Simulation summary

ZnS (wurtzite), Ca content 8.33% of cation sites, cell and ions relaxed to zero stress, single Zn44Ca4S48 SQS cell / r2SCAN+rVV10 (remark: not checked against measurements) / piezoelectric coupling coefficient k_t^2: 3.9 %